DFT results

trigonal MnS₂ (manganese disulphide) (space group P-3m1, No. 164), 2D form, 3 layers; DFT-LDA; net magnetic moment 0.77 μB/atom
rhombohedral BSe (boron monoselenide) (space group R-3m, No. 166), 2D form, 1 layer; r2SCAN+D3(BJ); share of 589 nm light that the free film absorbs 0.000 %; share of 193 nm light that the free film absorbs 26.83 %
tetragonal MgAc₂O₄ (magnesium actinium oxide) (space group I4/mmm, No. 139), neutral vacancy on the magnesium sublattice, 35-atom cell, from the pure elements; MACE-MPA-0 (machine-learned potential); formation energy 5.75 eV
HfZrS3Te (space group P2/m), Sb substituting for Hf (4-fold site), 1 in 4; rVV10; substitution energy 3.77 eV
SnSi4C5 (space group Cm); WC; theoretical widest gap near the Fermi level 0.970 eV; theoretical gap between filled and empty levels 0.970 eV
orthorhombic intermetallic CePtZn (space group Pnma, No. 62), (001) face, 7.9 Å film; DFT (PBEsol); theoretical band gap 0.00 eV
Pd2OCl2 (space group I41/amd), neutral Pd vacancy, 30-atom cell, from the pure elements; MACE-MPA-0 (machine-learned potential); formation energy 1.16 eV
monoclinic CrPO₅ (space group Cc, No. 9); mBEEF; largest spin moment on one atom 1.184 μB
monoclinic Y₂ScAlO₆ (yttrium scandium aluminum oxide) (space group P2₁/c, No. 14), (010) face, 11.1 Å film; DFT (PBEsol); surface energy 1.41 J/m2
cubic intermetallic Ti₆PdIn (space group Pm-3, No. 200), neutral titanium-on-palladium antisite, 32-atom cell; DFT (PBEsol); density of states within about 0.4 eV of the Fermi level 1.398 states/eV per atom
tetragonal intermetallic Pd₉CuIn₂ (space group P4/mmm, No. 123); r2SCAN meta-GGA; lattice constant a 3.973 Å; lattice constant c 11.68 Å
trigonal TiVN (titanium vanadium nitride) (space group P3m1, No. 156), neutral vacancy on the titanium sublattice, 27-atom cell, from the pure elements; HSE06 hybrid DFT (remark: doubtful: it includes the strain energy of another functional's geometry); formation energy 4.21 eV
cubic BaCuSi (barium copper silicide) (space group P2₁3, No. 198); HSE06 hybrid DFT; density of states within about 0.4 eV of the Fermi level 0.467 states/eV per atom
La2Au6Al (space group P-3m1), neutral H interstitial, 27-atom cell, from the pure elements; r2SCAN meta-GGA; formation energy 1.32 eV
trigonal intermetallic IrCo₄Ni₃ (space group P3m1, No. 156), (11-20) face, 3.8 Å film; r2SCAN meta-GGA (remark: doubtful: the cell isn't fully relaxed); work function 4.43 eV
tetragonal Au₂SiTe₄ (space group I-42m, No. 121), (101) face, 15.6 Å film; r2SCAN meta-GGA; theoretical band gap 0.00 eV
orthorhombic Cd₄SSe₂Te (space group Amm2, No. 38); TASK; theoretical band gap 1.58 eV
orthorhombic intermetallic Co₃PtCu₅ (space group Fmm2, No. 42); EAM (force field); bulk modulus 157 GPa
rhombohedral Cd₄HgSTe₄ (space group R3m, No. 160), (11-20) face, 6.8 Å film; HISS; electron affinity 3.65 eV
r-TiAl₂; HSE06 hybrid DFT; density of states within about 0.4 eV of the Fermi level 0.325 states/eV per atom
orthorhombic La₃Al₃Si (lanthanum aluminum silicide) (space group Imm2, No. 44), (010) face, 4.4 Å film; HSE06 hybrid DFT; density of states within about 0.2 eV of the Fermi level 0.575 states/eV per atom
BaSrCdAs2 (space group Cmc21), (100) surface, 4.5 Å film; HSE06 hybrid DFT; ionization energy 2.89 eV
rhombohedral Ti₃AgTe₆ (titanium silver telluride) (space group R-3, No. 148), (11-20) face, 6.6 Å film; DFT (PBEsol); work function 4.82 eV
magnesium metasilicate post-perovskite (space group Cmcm, No. 63), scandium-for-magnesium substitution, 1 in 6; DFT-LDA (remark: doubtful: it includes the strain energy of another functional's geometry); substitution energy 0.75 eV
orthorhombic GaAl₂BP₄ (space group Amm2, No. 38); r2SCAN meta-GGA; theoretical widest gap near the Fermi level 1.170 eV; theoretical gap between filled and empty levels 1.170 eV
tetragonal Cs₅AuBr₄ (cesium gold bromide) (space group I4/mmm, No. 139), (001) face, 18.0 Å film; HSE12; electron affinity 1.53 eV
rhombohedral AgSCO₃F₃ (space group R-3, No. 148); r2SCAN+D3(BJ); theoretical band gap 3.31 eV
Ba2Cu2HfS5 (space group C2/m), (010) surface, 3.9 Å film; HSE06 hybrid DFT (remark: doubtful: it includes the strain energy of another functional's geometry); surface energy 0.40 J/m2
orthorhombic Ca₂AgN (calcium silver nitride) (space group Cmcm, No. 63), (001) face, 7.3 Å film; r2SCAN+D3(BJ); surface energy 0.86 J/m2
orthorhombic Cs₄F₃Br (space group Pmmm, No. 47); r2SCAN meta-GGA; formation energy -2.60 eV/atom
orthorhombic Mg₅CrSi₆O₁₈ (space group Imm2, No. 44), close pair; PBEsol+DMFT; largest lasting moment of a d shell in the paramagnet 3.877 μB; largest instantaneous moment of a d shell 3.922 μB
IrAgCu2Al4 (space group P3m1), neutral Al-on-Ag antisite, 32-atom cell, from the pure elements; r2SCAN meta-GGA; formation energy -0.13 eV